Calculated properties

cobalt mononitride [F4̄3m]; vdW-DF3-opt2; average DOS within approximately ±0.4 eV of the Fermi level 0.717 states/eV per atom
PdAu [Fd3̄m], (2,2) superlattice; TPSS; average DOS within approximately ±0.4 eV of the Fermi level 0.705 states/eV per atom
Ni₃Pd₃Sn₂ [Pmm2], (1,1) superlattice; r2SCAN; average DOS within approximately ±0.4 eV of the Fermi level 0.680 states/eV per atom
AlB2-type NbB2 [P6/mmm]; mTASK; average DOS within approximately ±0.4 eV of the Fermi level 0.308 states/eV per atom
TiTcPdAl [F4̄3m]; PBEsol (remark: doubtful: the average over energy may be far from the value at the Fermi level itself, and can even change the other way); average DOS within approximately ±0.4 eV of the Fermi level 0.266 states/eV per atom
MnFe₃ [P4/mmm]; LDA; average DOS within approximately ±0.4 eV of the Fermi level 1.255 states/eV per atom; degree of spin polarisation around EF 35.46 %; highest spin moment of any atom 2.231 Bohr magnetons
ordered Zr₄CuAs₀.₅P₀.₅ [P422], (1,1) superlattice; optB86b-vdW; average DOS within approximately ±0.4 eV of the Fermi level 0.931 states/eV per atom
HfVSe₄ [P3̄m1]; r2SCAN+rVV10; average DOS within approximately ±0.4 eV of the Fermi level 0.405 states/eV per atom; degree of spin polarisation around EF 71.97 %; highest spin moment of any atom 1.497 Bohr magnetons
EuZnGe [P6₃/mmc]; PBEsol; average DOS within approximately ±0.4 eV of the Fermi level 2.338 states/eV per atom; degree of spin polarisation around EF 91.97 %; highest spin moment of any atom 6.527 Bohr magnetons
BaCaCuZn₄Ge₃ [Pmm2], (1,1) superlattice; r2SCAN+SOC; average DOS within approximately ±0.4 eV of the Fermi level 0.311 states/eV per atom
Fe₃Pt₄Ni [I4/mmm]; rVV10; average DOS within approximately ±0.4 eV of the Fermi level 0.912 states/eV per atom; degree of spin polarisation around EF -42.21 %; highest spin moment of any atom 3.156 Bohr magnetons; E_MCA (positive: easy axis, negative: easy plane) 0.843 meV/atom; K_MCA (> 0 for an easy axis) 9.516 MJ/m³; local orbital moment on the most magnetic species 0.077 Bohr magnetons
RhAl₂ [Fm3̄m]; PBEsol; average DOS within approximately ±0.4 eV of the Fermi level 0.456 states/eV per atom